{"compound": "orthorhombic Zr2VRh5", "space_group": "Pbam, #55", "method": "r²SCAN", "magnetization [T]": 0.042, "DOS spin polarization at EF [%]": 29}
{"compound": "monoclinic Ba4GaBi", "space_group": "C2/c, #15", "method": "r²SCAN", "magnetization [T]": 0.035, "DOS spin polarization at EF [%]": 34}